- gaseous Mo(NtBu)2(NMe2), name: bis(tert-butylimido)(dimethylamido)molybdenum: binary-encounter-Bethe (BEB) theory on G0W0 levels//ωB97X-D3(BJ) (remark: not checked against measurements) electron-impact ionisation rate coefficient for Maxwellian electrons at kT = 2 eV 1.7e-15 m³/s, electron-impact ionisation rate coefficient for Maxwellian electrons at kT = 3 eV 1.1e-14 m³/s, electron-impact ionisation rate coefficient for Maxwellian electrons at kT = 5 eV 6.5e-14 m³/s, electron-impact ionisation rate coefficient for Maxwellian electrons at kT = 10 eV 3.2e-13 m³/s
- gaseous TaO(OH)2, name: dihydroxooxotantalum: binary-encounter-Bethe (BEB) theory on G0W0 levels//ωB97X-D3(BJ) (remark: not checked against measurements) electron-impact ionisation rate coefficient for Maxwellian electrons at kT = 2 eV 3.3e-16 m³/s, electron-impact ionisation rate coefficient for Maxwellian electrons at kT = 3 eV 2.4e-15 m³/s, electron-impact ionisation rate coefficient for Maxwellian electrons at kT = 5 eV 1.4e-14 m³/s, electron-impact ionisation rate coefficient for Maxwellian electrons at kT = 10 eV 7.1e-14 m³/s
- gaseous Cu(OMe)2, name: dimethoxocopper: binary-encounter-Bethe (BEB) theory on G0W0 levels//ωB97X-D3(BJ) (remark: not checked against measurements) electron-impact ionisation rate coefficient for Maxwellian electrons at kT = 2 eV 2.8e-16 m³/s, electron-impact ionisation rate coefficient for Maxwellian electrons at kT = 3 eV 2.3e-15 m³/s, electron-impact ionisation rate coefficient for Maxwellian electrons at kT = 5 eV 1.5e-14 m³/s, electron-impact ionisation rate coefficient for Maxwellian electrons at kT = 10 eV 8.1e-14 m³/s
- gaseous WCl4(NH2), name: amidotetrachlorotungsten: binary-encounter-Bethe (BEB) theory on G0W0 levels//ωB97X-D3(BJ) (remark: not checked against measurements) electron-impact ionisation rate coefficient for Maxwellian electrons at kT = 2 eV 5e-16 m³/s, electron-impact ionisation rate coefficient for Maxwellian electrons at kT = 3 eV 4.4e-15 m³/s, electron-impact ionisation rate coefficient for Maxwellian electrons at kT = 5 eV 3e-14 m³/s, electron-impact ionisation rate coefficient for Maxwellian electrons at kT = 10 eV 1.6e-13 m³/s
- gaseous HfH(NMe2)3, name: tris(dimethylamido)hydridohafnium: binary-encounter-Bethe (BEB) theory on G0W0 levels//ωB97X-D3(BJ) (remark: not checked against measurements) electron-impact ionisation rate coefficient for Maxwellian electrons at kT = 2 eV 1.3e-15 m³/s, electron-impact ionisation rate coefficient for Maxwellian electrons at kT = 3 eV 8.7e-15 m³/s, electron-impact ionisation rate coefficient for Maxwellian electrons at kT = 5 eV 4.9e-14 m³/s, electron-impact ionisation rate coefficient for Maxwellian electrons at kT = 10 eV 2.3e-13 m³/s
- gaseous TaI4, name: tantalum tetraiodide: binary-encounter-Bethe (BEB) theory on G0W0 levels//ωB97X-D3(BJ) (remark: not checked against measurements) electron-impact ionisation rate coefficient for Maxwellian electrons at kT = 2 eV 1.8e-15 m³/s, electron-impact ionisation rate coefficient for Maxwellian electrons at kT = 3 eV 1.2e-14 m³/s, electron-impact ionisation rate coefficient for Maxwellian electrons at kT = 5 eV 6.2e-14 m³/s, electron-impact ionisation rate coefficient for Maxwellian electrons at kT = 10 eV 2.6e-13 m³/s
- gaseous GaEt2Cl, name: chlorodiethylgallium: binary-encounter-Bethe (BEB) theory on G0W0 levels//ωB97X-D3(BJ) (remark: not checked against measurements) electron-impact ionisation rate coefficient for Maxwellian electrons at kT = 2 eV 4.1e-16 m³/s, electron-impact ionisation rate coefficient for Maxwellian electrons at kT = 3 eV 3.6e-15 m³/s, electron-impact ionisation rate coefficient for Maxwellian electrons at kT = 5 eV 2.5e-14 m³/s, electron-impact ionisation rate coefficient for Maxwellian electrons at kT = 10 eV 1.3e-13 m³/s
- gaseous Cu(O2CH)2, name: bis(formato)copper: binary-encounter-Bethe (BEB) theory on G0W0 levels//ωB97X-D3(BJ) (remark: not checked against measurements) electron-impact ionisation rate coefficient for Maxwellian electrons at kT = 2 eV 1.2e-16 m³/s, electron-impact ionisation rate coefficient for Maxwellian electrons at kT = 3 eV 1.3e-15 m³/s, electron-impact ionisation rate coefficient for Maxwellian electrons at kT = 5 eV 1.1e-14 m³/s, electron-impact ionisation rate coefficient for Maxwellian electrons at kT = 10 eV 6.7e-14 m³/s
- gaseous ZrCl2Br, name: bromodichlorozirconium: binary-encounter-Bethe (BEB) theory on G0W0 levels//ωB97X-D3(BJ) (remark: not checked against measurements) electron-impact ionisation rate coefficient for Maxwellian electrons at kT = 2 eV 5e-16 m³/s, electron-impact ionisation rate coefficient for Maxwellian electrons at kT = 3 eV 3.9e-15 m³/s, electron-impact ionisation rate coefficient for Maxwellian electrons at kT = 5 eV 2.5e-14 m³/s, electron-impact ionisation rate coefficient for Maxwellian electrons at kT = 10 eV 1.2e-13 m³/s
- gaseous ZrH(NHMe)3, name: hydridotris(methylamido)zirconium: binary-encounter-Bethe (BEB) theory on Hartree-Fock orbitals with an ωB97M-V threshold (remark: not checked against measurements) electron-impact ionisation rate coefficient for Maxwellian electrons at kT = 2 eV 8.2e-16 m³/s, electron-impact ionisation rate coefficient for Maxwellian electrons at kT = 3 eV 5.5e-15 m³/s
- gaseous SiMe2(nPr), name: dimethyl(propyl)silicon: binary-encounter-Bethe (BEB) theory on G0W0 levels//ωB97X-D3(BJ) (remark: not checked against measurements) electron-impact ionisation rate coefficient for Maxwellian electrons at kT = 2 eV 7.5e-16 m³/s, electron-impact ionisation rate coefficient for Maxwellian electrons at kT = 3 eV 4.9e-15 m³/s, electron-impact ionisation rate coefficient for Maxwellian electrons at kT = 5 eV 2.9e-14 m³/s, electron-impact ionisation rate coefficient for Maxwellian electrons at kT = 10 eV 1.4e-13 m³/s
- gaseous TaCl(OEt), name: chloro(ethoxo)tantalum: binary-encounter-Bethe (BEB) theory on G0W0 levels//ωB97X-D3(BJ) (remark: not checked against measurements; a ground state's spin is unsure; spin-contaminated) electron-impact ionisation rate coefficient for Maxwellian electrons at kT = 2 eV 1.3e-15 m³/s, electron-impact ionisation rate coefficient for Maxwellian electrons at kT = 3 eV 6.8e-15 m³/s, electron-impact ionisation rate coefficient for Maxwellian electrons at kT = 5 eV 3.3e-14 m³/s, electron-impact ionisation rate coefficient for Maxwellian electrons at kT = 10 eV 1.4e-13 m³/s
- gaseous TaI2, name: tantalum diiodide: binary-encounter-Bethe (BEB) theory on Hartree-Fock orbitals with an ωB97M-V threshold (remark: not checked against measurements; a ground state's spin is unsure) electron-impact ionisation rate coefficient for Maxwellian electrons at kT = 2 eV 1.1e-15 m³/s, electron-impact ionisation rate coefficient for Maxwellian electrons at kT = 3 eV 7.2e-15 m³/s, electron-impact ionisation rate coefficient for Maxwellian electrons at kT = 5 eV 3.7e-14 m³/s
- gaseous Sr(O2CH)2, name: bis(formato)strontium: binary-encounter-Bethe (BEB) theory on G0W0 levels//ωB97X-D3(BJ) (remark: not checked against measurements) electron-impact ionisation rate coefficient for Maxwellian electrons at kT = 2 eV 2.2e-16 m³/s, electron-impact ionisation rate coefficient for Maxwellian electrons at kT = 3 eV 2e-15 m³/s, electron-impact ionisation rate coefficient for Maxwellian electrons at kT = 5 eV 1.4e-14 m³/s, electron-impact ionisation rate coefficient for Maxwellian electrons at kT = 10 eV 8.1e-14 m³/s
- gaseous NiHBr, name: bromohydridonickel: binary-encounter-Bethe (BEB) theory on G0W0 levels//ωB97X-D3(BJ) (remark: not checked against measurements) electron-impact ionisation rate coefficient for Maxwellian electrons at kT = 2 eV 2.5e-16 m³/s, electron-impact ionisation rate coefficient for Maxwellian electrons at kT = 3 eV 2.1e-15 m³/s, electron-impact ionisation rate coefficient for Maxwellian electrons at kT = 5 eV 1.3e-14 m³/s, electron-impact ionisation rate coefficient for Maxwellian electrons at kT = 10 eV 6.1e-14 m³/s
- gaseous CoMe(CO)2, name: dicarbonyl(methyl)cobalt: binary-encounter-Bethe (BEB) theory on G0W0 levels//ωB97X-D3(BJ) (remark: not checked against measurements) electron-impact ionisation rate coefficient for Maxwellian electrons at kT = 2 eV 4.6e-16 m³/s, electron-impact ionisation rate coefficient for Maxwellian electrons at kT = 3 eV 3e-15 m³/s, electron-impact ionisation rate coefficient for Maxwellian electrons at kT = 5 eV 1.7e-14 m³/s, electron-impact ionisation rate coefficient for Maxwellian electrons at kT = 10 eV 8.6e-14 m³/s